First-principles data

Calculations on Cu2NiO4 [#88] with GGA-PBE yield a cell volume per atom of 10.0 Å^3/atom.

Calculations on HfTi3O8 [P2/m] (-1% biaxial strain in the (100) plane) with SevenNet-0+D3(BJ) (machine-learned potential) yield a cell volume per atom of 10.9 Å^3/atom.

With r²SCAN, we obtain for TiSi2O6 [#21] (+1.5% (001) biaxial strain) a cell volume per atom of 15.8 Å^3/atom.

With GGA-PBEsol, we obtain for ZrHf [#187] a cell volume per atom of 22.0 Å^3/atom.

With SevenNet-0+D3(BJ) (machine-learned potential), we obtain for AlGaSc2O6 [#146] a cell volume per atom of 10.5 Å^3/atom.

Calculations on CuYLaS4 [#107] (at p = 15 GPa) with GGA-PBE yield a cell volume per atom of 18.1 Å^3/atom.

With DFT-LDA, we obtain for CuGeAl2S5 [#156] a cell volume per atom of 16.8 Å^3/atom.

With PET-OMAD-S (machine-learned potential), we obtain for SrPd2As2 [I4/mmm] a cell volume per atom of 19.5 Å^3/atom.